r²SCAN+rVV10 on r²SCAN geometries run on excess Ni atom in non-crystalline SiO2, Fermi energy at midgap (remark: not checked against measurements; a learned potential made the glass) finished: equilibrium charge state = 1 e